## Bi4Se3SI4 (Pm)
LDA results
remark: doubtful: the cell and its end members may not have kept one structure
enthalpy of mixing ΔH_mix from the Pnma end members BiSI and BiSeI: 1.724 meV atom⁻¹

## Bi4SeS3I4 (Pm)
PET-MAD-S 1.6 (machine-learned potential) results
remark: doubtful: the cell and its end members may not have kept one structure
enthalpy of mixing ΔH_mix from the Pnma end members BiSI and BiSeI: 1.917 meV atom⁻¹